Computed values

1. La2In3Ga (Pmm2): r2SCAN electronic DOS at the Fermi energy 0.47 per eV per atom
2. B2 NiAl (Pm-3m): r2SCAN electronic DOS at the Fermi energy 0.39 per eV per atom
3. ScIr2Si2 (I4/mmm): r2SCAN electronic DOS at the Fermi energy 0.38 per eV per atom
4. MgTa2Ir2 (P4/mbm): r2SCAN electronic DOS at the Fermi energy 0.57 per eV per atom
5. TiPt2Cu2 (C2/m): r2SCAN electronic DOS at the Fermi energy 0.45 per eV per atom
6. Ca2IrPtGe4 (Amm2): r2SCAN electronic DOS at the Fermi energy 0.35 per eV per atom
7. vacancy-ordered double perovskite Cs2PdI6: r²SCAN+rVV10 electronic DOS at the Fermi energy 0.096 per eV per atom
8. Ti2CoIr2CuGa2 (P-4m2): r2SCAN electronic DOS at the Fermi energy 0.55 per eV per atom
9. LaInSn6 (P4/mmm): r2SCAN electronic DOS at the Fermi energy 0.37 per eV per atom
10. BaRh2Zn (R3m): r2SCAN electronic DOS at the Fermi energy 0.85 per eV per atom
11. Ba4Ag2In (R-3m): r2SCAN electronic DOS at the Fermi energy 0.64 per eV per atom
12. TaPd9Zn2 (P4/mmm): r2SCAN electronic DOS at the Fermi energy 0.66 per eV per atom
13. MoNi6Ga (P4/mmm): r2SCAN electronic DOS at the Fermi energy 0.81 per eV per atom
14. BaY3Ir (P21/m): r2SCAN electronic DOS at the Fermi energy 0.82 per eV per atom
15. Hf2ZrTaCo8 (R3m): r2SCAN electronic DOS at the Fermi energy 0.64 per eV per atom
16. Ti2Se3 (R-3c): r2SCAN electronic DOS at the Fermi energy 0.21 per eV per atom